Calculated properties

rev-vdW-DF2 predicts that solid C20H28N8Si (SMILES Cc1cc(C)n([Si](n2nc(C)cc2C)(n2nc(C)cc2C)n2nc(C)cc2C)n1) (molecular crystal, space group P-1, 4 formula units per primitive cell) has a density of 1.268 g/cm³.

r²SCAN+rVV10 gives ZrO2 (polar orthorhombic Pca2₁) doped with Lu on 6.25% of the cation sublattice and charge-balanced by vacancies on 1.56% of O sites ((111) film at -2% biaxial strain, one quasi-random Zr30Lu2O63 cell) a density of 6.361 g/cm³ and an effective polar phonon frequency of 312 cm-1.

r²SCAN+rVV10 gives polar orthorhombic (Pca21) ZrO2 with La on 6.25% of the cation sites, Ti on 3.12% of the cation sites and compensating vacancies on 1.56% of the O sites (stress-free, one quasi-random Zr29La2TiO63 cell) a density of 6.001 g/cm³ and an effective polar phonon frequency of 286 cm-1.

DFT-PBEsol gives structurally amorphous Mo72N18O10 (melt-quenched) (remark: a learned potential made the glass) a density of 9.32 g/cm³.